First-principles data

Q: What does r2SCAN give for SrPbFeBiO6 (F-43m, cubic) (remark: not the ground state; doubtful: the run may have ended in a false, metastable or unconverged electronic or spin state)?
A: The net magnetization is 0.31 μB per atom.

Task: estimate the r²SCAN+rVV10 result for FeCu5Pt2 (I4/mmm, tetragonal) (remark: not the ground state).
Answer: net magnetization 0.47 μB per atom

Q: What does LDA give for Mn2FeAl (P4/mmm, tetragonal)?
A: The net magnetization is 1.09 μB per atom.

Q: What does LDA give for MnGe (manganese monogermanide) (P6/mmm, hexagonal) (lattice parameters set to MnSn values)?
A: The net magnetization is 1.04 μB per atom.
When unstrained MnGe (B20, P213) is measured, the saturation moment per atom is 0.95 μB (in a saturating field, 5 K, approximate; field-induced technical saturation above about 13 T, helimagnet, magnetization curves).